Q: What does r2SCAN+rVV10 give for Ba₄OSe₃ in Pmm2, no. 25?
A: The linear pressure coefficient of E_g is -61.1 meV/GPa, the computed V(dE_g/dV) is 2.49 eV, the computed volume deformation potential of the minimum direct band gap is 2.49 eV and the bulk modulus under hydrostatic loading is 40.7 GPa.

Task: estimate the r2SCAN+SOC result for Ba₂MoO₃F₄ in Cc, no. 9.
Answer: hole-band spin splitting 0.00 meV and CB spin splitting 0.00 meV

Q: What does r2SCAN+rVV10 give for BaYSe₂ in R-3m, no. 166?
A: The electric field gradient V_zz at Ba is -6.15 ×10²¹ V/m², the η of the EFG at Ba is 0.00, the magnitude of C_Q(Ba) is 35.1 MHz, the frequency of the uppermost Ba NQR line is 17.5 MHz, the electric field gradient V_zz at Y is 0.80 ×10²¹ V/m² and the η of the EFG at Y is 0.00.

Q: What does hybrid DFT (HSE06) give for RbPuO₄ in P2₁/c, no. 14?
A: The computed band gap E_g is 3.20 eV.

Q: What does DFT (r2SCAN) give for Na₂LiPt₂O₆ in C2/m, no. 12?
A: The computed band gap E_g is 0.00 eV.

Q: What does DFT (r2SCAN) give for Mn₅SiC in Cmcm, no. 63?
A: The abs. cross section per particle volume (small sphere in water, 400–700 nm) is 13 μm²/μm³ and the abs. cross section per particle volume (small sphere in water, 700–1350 nm) is 4.5 μm²/μm³.

Q: What does r2SCAN+U give for FeZrF₆ in P-1, no. 2?
A: The DOS effective mass m_d* of the conduction band is 11 m_0, the effective density of states at the conduction band edge at 300 K is 9.5e+20 cm^-3, the energy separation to the next conduction band of the same spin is 0.01 eV, the effective mass of holes is 32 m_0, the effective hole mass for density of states calculations is 23 m_0 and the 300 K effective density of valence-band states N_V is 2.8e+21 cm^-3.

Task: estimate the DFT (r2SCAN) result for Y₄RuGa₁₂ in Im-3m, no. 229 (remark: metallic, and in good metals electrons carry most of the heat).
Answer: K/μ 1.79, v_l 4.77 km/s, transverse sound velocity 2.70 km/s, average speed of sound 3.00 km/s, Debye temperature θ_D 338 K and κ_ph,min 0.81 W/mK